Calculated properties

| Compound | Symmetry | System | Functional | Remark | Result |
|---|---|---|---|---|---|
| Pd₂InF₇ | P2₁/c | - | r2SCAN | - | magnetic moment 0.00 μB per atom |
| ScTi₃O₆ | Ia-3 | - | r2SCAN | the magnetic order is undecided | largest atomic moment 0.68 μB; magnetisation 0.31 T; size of the spin polarisation at Fermi level 94 %; lead of parallel spins over the best other order 3 meV per magnetic atom |
| AlVO₄ | P2/c | - | r2SCAN | - | density 4.32 g/cm³; energy above competing phases 63 meV/atom; cohesive energy 6.07 eV/atom |
| SrMnO₃ | P6₃/mmc | - | derived from the RPA on the spins' coupling (on r²SCAN+U's orbitals) | - | lead of the best antiparallel order over parallel spins by the RPA 121 meV per magnetic atom |
| Co₂N | Pnnm | - | r2SCAN | - | bulk modulus 197 GPa |
| Nb₂V₄InSn | Pmmn | (010) slab | r2SCAN | - | surface energy 1.91 J/m² |
| Ni2Ga2O5 | C2 | - | r²SCAN+U | - | density 6.29 g/cm³; energy above competing phases 29 meV/atom |
| Nb₄VCo₃N | R-3m | - | PBEsol | - | magnetic moment 0.00 μB per atom |